Calculated properties

## YNi2Al2Si in P6/mmm, No. 191
r2SCAN meta-GGA results
crystal density: 5.32 g/cm3
energy relative to competing phases: 63 meV per atom
crystal binding energy relative to isolated atoms: 4.90 eV/atom
density of states at the Fermi level: 0.43 per eV per atom

## Fe3Ni3Sb4 in Cm
r2SCAN+rVV10 results
average volume per atom: 16.5 Å^3/atom

## ZrTa2Ge3 in P21/c, No. 14
r2SCAN meta-GGA results
heat of formation: -0.50 eV/atom

## Pb2S in Pmmn, No. 59
r2SCAN+rVV10 results
crystal density: 8.90 g/cm3
energy relative to competing phases: 18 meV per atom
crystal binding energy relative to isolated atoms: 3.52 eV/atom
density of states at the Fermi level: 0.19 per eV per atom

## Fe3V2O8 in P-1, No. 2
r2SCAN+U results
incompressibility: 194 GPa

## Mg2IrO4 in C2221, No. 20
r2SCAN meta-GGA results
magnetization M: 0.00 μB per atom

## (100)-oriented K4Pt5I6Cl12 surface in P-1, No. 2
r2SCAN meta-GGA results
remark: perhaps lowered by a distortion
surface energy γ: 0.11 J/m^2

## Sr4HfZrO8 in Cmmm, No. 65
r2SCAN meta-GGA results
magnetization M: 0.00 μB per atom

## Nb2V5CrBeB4 in P4/mcc, No. 124
r2SCAN meta-GGA results
shear modulus: 170 GPa
modulus of elasticity in tension: 411 GPa

## Ge2Se3 in R-3m
rev-vdW-DF2 results
crystal density: 5.69 g/cm3
energy relative to competing phases: 23 meV per atom
density of states at the Fermi level: 0.48 per eV per atom

## SrLa2NiTe5 in Cm, No. 8
r2SCAN meta-GGA results
average volume per atom: 33.2 Å^3/atom

## Ag3Sb in Pmmn, No. 59, no spin
r2SCAN+rVV10 results
crystal density: 9.70 g/cm3
crystal binding energy relative to isolated atoms: 3.04 eV/atom
density of states at the Fermi level: 0.193 per eV per atom
measured: Ag3Sb (dyscrasite): density = 9.75 g/cm³ (calculated from measured cell, X-ray cell)

## niobium monoselenide in P21/m, No. 11, no spin
r2SCAN+rVV10 results
crystal density: 6.77 g/cm3
crystal binding energy relative to isolated atoms: 5.62 eV/atom
density of states at the Fermi level: 0.459 per eV per atom

## CaBiO(PO4) in P21/c, No. 14
r2SCAN+rVV10 results
average volume per atom: 13.7 Å^3/atom

## GaTa3N6 in P-1, No. 2
r2SCAN meta-GGA results
magnetization M: 0.00 μB per atom

## NbMo3Fe4Si3P in Pm
r2SCAN meta-GGA results
heat of formation: -0.41 eV/atom

## La3ScGe3 in Cmce, No. 64
r2SCAN meta-GGA results
remark: the magnetic order is undecided
abs(P(EF)): 7 %
energy of the lowest non-ferromagnetic order relative to the ferromagnetic state: 1 meV per magnetic atom

## chalcopyrite copper gallium sulfide in I-42d, No. 122
r2SCAN meta-GGA results
shear modulus: 39 GPa
modulus of elasticity in tension: 103 GPa

## Y2Ni2S5 in Cmc21
r2SCAN+rVV10 results
average volume per atom: 17.8 Å^3/atom

## In3As4Br9 in R3m, No. 160, start: HSE06
GW (G0W0 from HSE06) results
calculated energy gap: 2.55 eV

## W7Ge3 in P4/nmm, No. 129
r2SCAN meta-GGA results
magnetization M: 0.00 μB per atom

## Ba6In4NOClF24 in Pm, No. 6
evGW0 results
calculated energy gap: 4.69 eV

## SiSe3 in Cc, No. 9
r2SCAN+rVV10 results
heat of formation: -0.32 eV/atom

## TiGe3N5 in P3m1, No. 156
r2SCAN meta-GGA results
heat of formation: -0.47 eV/atom